DFT results

Task: estimate the DFT (r2SCAN) result for Ag2H2P2O7 [Fddd, #70].
Answer: nearest-neighbour bond length d(H–O) 1.19 Å, nearest-neighbour bond length d(P–O) 1.51 Å and nearest-neighbour bond length d(Ag–O) 2.44 Å

Task: estimate the DFT (r2SCAN) result for RuRh5Pd2 [I4/mmm].
Answer: closest Rh–Rh contact distance 2.65 Å, nearest-neighbour bond length d(Ru–Rh) 2.65 Å and closest Pd–Pd contact distance 2.70 Å

Task: estimate the r²SCAN+rVV10 result for Cs2MgBe2Se4 [C2/m, #12].
Answer: nearest-neighbour bond length d(Be–Se) 2.20 Å, nearest-neighbour bond length d(Mg–Se) 2.68 Å and nearest-neighbour bond length d(Cs–Se) 3.54 Å

Q: What does DFT (r2SCAN) give for CaAu11Si [C2/m, #12]?
A: The nearest-neighbour bond length d(Au–Si) is 2.46 Å, the closest Au–Au contact distance is 2.74 Å and the nearest-neighbour bond length d(Ca–Au) is 3.31 Å.

Q: What does DFT (r2SCAN) give for Y2Pt3Al [P63/mmc]?
A: The nearest-neighbour bond length d(Pt–Al) is 2.63 Å and the nearest-neighbour bond length d(Y–Pt) is 3.03 Å.

Task: estimate the DFT (r2SCAN) result for Pd2RuSe2 [Ibam, #72].
Answer: nearest-neighbour bond length d(Ru–Se) 2.42 Å and nearest-neighbour bond length d(Pd–Se) 2.44 Å

Q: What does DFT (r2SCAN) give for ScZr3Sn2 [P-4m2, #115]?
A: The nearest-neighbour bond length d(Sc–Zr) is 2.95 Å and the nearest-neighbour bond length d(Zr–Sn) is 2.96 Å.

Q: What does DFT (r2SCAN) give for CoRh5 [P-3m1, #164]?
A: The nearest-neighbour bond length d(Co–Rh) is 2.58 Å and the closest Rh–Rh contact distance is 2.67 Å.

Task: estimate the DFT (r2SCAN) result for CoRuIr4 [Cmc21, #36].
Answer: nearest-neighbour bond length d(Co–Ir) 2.65 Å, closest Ir–Ir contact distance 2.65 Å and nearest-neighbour bond length d(Ru–Ir) 2.65 Å

Task: estimate the r²SCAN+rVV10 result for C6H16N2O6P2Pb [C2/c].
Answer: nearest-neighbour bond length d(H–O) 1.03 Å, nearest-neighbour bond length d(H–C) 1.09 Å, nearest-neighbour bond length d(N–C) 1.47 Å, nearest-neighbour bond length d(P–O) 1.51 Å and nearest-neighbour bond length d(Pb–O) 2.47 Å

Task: estimate the DFT (r2SCAN) result for RbNa2LiH4 [Cmcm, #63].
Answer: nearest-neighbour bond length d(Li–H) 1.84 Å, nearest-neighbour bond length d(Na–H) 2.32 Å and nearest-neighbour bond length d(Rb–H) 2.92 Å

Task: estimate the DFT (r2SCAN) result for AlOF [P41212, #92].
Answer: nearest-neighbour bond length d(Al–O) 1.77 Å and nearest-neighbour bond length d(Al–F) 1.85 Å

Q: What does DFT (r2SCAN) give for Rb4K2In2O5 [C2/m, #12]?
A: The nearest-neighbour bond length d(In–O) is 2.08 Å, the nearest-neighbour bond length d(K–O) is 2.64 Å and the nearest-neighbour bond length d(Rb–O) is 2.78 Å.

Q: What does DFT (r2SCAN) give for Mg3Au4Ga2 [C2/m, #12]?
A: The nearest-neighbour bond length d(Au–Ga) is 2.51 Å and the nearest-neighbour bond length d(Mg–Au) is 2.85 Å.

Q: What does DFT (r2SCAN) give for K2TlYF6 [R3, #146]?
A: The nearest-neighbour bond length d(Y–F) is 2.17 Å, the nearest-neighbour bond length d(K–F) is 2.59 Å and the nearest-neighbour bond length d(Tl–F) is 2.66 Å.

Task: estimate the DFT (r2SCAN) result for ZrCoCuAl [F-43m].
Answer: nearest-neighbour bond length d(Co–Al) 2.67 Å, nearest-neighbour bond length d(Cu–Al) 2.67 Å and nearest-neighbour bond length d(Zr–Co) 2.67 Å

Q: What does DFT (r2SCAN) give for GaCrTi3Se8 [R3m, #160]?
A: The nearest-neighbour bond length d(Ga–Se) is 2.40 Å, the nearest-neighbour bond length d(Ti–Se) is 2.48 Å and the nearest-neighbour bond length d(Cr–Se) is 2.54 Å.

Q: What does r²SCAN+rVV10 give for Cs3NaNp2Te6 [C2/m]?
A: The nearest-neighbour bond length d(Np–Te) is 3.07 Å, the nearest-neighbour bond length d(Na–Te) is 3.24 Å and the nearest-neighbour bond length d(Cs–Te) is 3.71 Å.

Q: What does DFT (r2SCAN) give for MgNb2Co2 [P4/mbm, #127]?
A: The nearest-neighbour bond length d(Nb–Co) is 2.55 Å and the nearest-neighbour bond length d(Mg–Co) is 2.79 Å.

Q: What does DFT (r2SCAN) give for Na2Yb(CO3)2F [C2/c, #15]?
A: The nearest-neighbour bond length d(C–O) is 1.26 Å, the nearest-neighbour bond length d(Yb–O) is 2.21 Å, the nearest-neighbour bond length d(Yb–F) is 2.22 Å and the nearest-neighbour bond length d(Na–O) is 2.24 Å.

Q: What does r²SCAN+rVV10 give for RbTlHg2Se4 [I222, #23]?
A: The nearest-neighbour bond length d(Hg–Se) is 2.48 Å, the nearest-neighbour bond length d(Tl–Se) is 2.68 Å and the nearest-neighbour bond length d(Rb–Se) is 3.57 Å.

Task: estimate the DFT (r2SCAN) result for Sc2RhAl3 [P63/mmc].
Answer: nearest-neighbour bond length d(Rh–Al) 2.60 Å and nearest-neighbour bond length d(Sc–Al) 3.01 Å

Q: What does DFT (r2SCAN) give for ScCo3Ru3P4 [P-6m2, #187]?
A: The nearest-neighbour bond length d(Co–P) is 2.20 Å, the nearest-neighbour bond length d(Ru–P) is 2.28 Å and the nearest-neighbour bond length d(Sc–P) is 2.77 Å.

Task: estimate the DFT (r2SCAN) result for Cu5PdS4 [Pmmn, #59].
Answer: nearest-neighbour bond length d(Cu–S) 2.20 Å and nearest-neighbour bond length d(Pd–S) 2.43 Å